Computed values

LAK on r2SCAN geometries predicts that an O atom (bonded to 3 In and 1 Zn at 1.94 to 2.20 Å) in amorphous InGaZnO$_4$ (a-InGaZnO$_4$) (undefected host, quenched structure no. 5) (remark: such values missed their lab check; a learned potential made the glass) has a quadrupole coupling C_Q of ¹⁷O of -1.88 MHz.